Computed values

| compound | symmetry | case | method | remark | defect formation energy [eV] |
|---|---|---|---|---|---|
| Ge1 La5 Se4 | I4/m, no. 87 | neutral La vacancy (next to 1 Ge and 5 Se), pure-element reservoirs, 30-atom supercell | r2SCAN+SOC | doubtful: it includes the strain energy of another functional's geometry | 2.76 |
| zirconium tin telluride (Zr3SnTe8) | P63mc, no. 186 | neutral Sn interstitial, pure-element reservoirs, 24-atom supercell | r2SCAN+D3(BJ) | - | -0.82 |
| Cd2HgZn2Te5 | Cm | neutral Zn vacancy (site 1 of 2), 30-atom cell, from the pure elements | hybrid DFT (HSE06) | doubtful: it includes the strain energy of another functional's geometry | 3.10 |
| H2 Hf1 Te1 | R3m, no. 160 | neutral H vacancy (site 2 of 2), pure-element reservoirs, 64-atom supercell | DFT (PBEsol) | - | 0.30 |